DFT results

* cyclo[C(CH)CHCHCHCH](ads) on HfN(100), Hf/N-terminated: rev-vdW-DF2 minimum adsorbate–surface C–Hf distance 2.28 angstrom, longest intra-adsorbate C-C bond length 1.47 angstrom